DFT results

r2SCAN meta-GGA run on monoclinic NbSbO5 in C2/c, no. 15 finished: ρ = 5.72 g/cm³, energy relative to competing phases = 23 meV atom⁻¹, cohesive energy (E_coh) = 5.47 eV atom⁻¹
r2SCAN meta-GGA run on hexagonal Ti3InN2 in P63/mmc, no. 194 finished: frequency shift per unit pressure of the highest Gamma-point phonon = 4.49 cm⁻¹ per GPa, Grüneisen constant of the highest-wavenumber vibration at the Brillouin zone centre = 1.44, dω/dP of the highest Raman-active mode = 3.80 cm⁻¹ per GPa, smallest zone-centre mode Grüneisen parameter γi (ω > 50 cm⁻¹) = 1.10, bulk modulus under hydrostatic pressure = 179 GPa, highest zone-centre vibrational wavenumber excluding the longitudinal-optical (LO) shift = 557 1/cm